Computed values

With r²SCAN+rVV10, we obtain for CaIn₈Bi₆ [R-3] a mean atoms-in-molecules (AIM) basin volume for Ca of 16.6 Å3, a mean atoms-in-molecules (AIM) basin volume for In of 29.4 Å3 and a mean atoms-in-molecules (AIM) basin volume for Bi of 38.3 Å3.

With DFT-r2SCAN, we obtain for Nd₃TaO₇ [C222₁] a ΔE_f of -3.58 eV/atom.